Computed values

At the RPBE ΔSCF on r2SCAN+rVV10 geometries level, a surface Cu atom (bonded to 9 Cu, and to O of the adsorbate; 0.1 Å above the adsorbate-free surface's top heavy atom; one of 2 alike) beside intact adsorbed MoO2Cl2 on clean Cu(111) surface (coverage 1.14 × 10¹⁴ cm⁻²) (remark: its lab check passed, but had no case like this; partly dissociated, with a bond stretched by over 18%; at best metastable, as a reacted form is lower) shows a binding energy of the Cu 2p3/2 photoemission line (zero at the Fermi level, calibrated using one measured line) of 932.56 eV and an EB(Cu 2p3/2) − EB(substrate Cu 2p3/2) of -0.25 eV.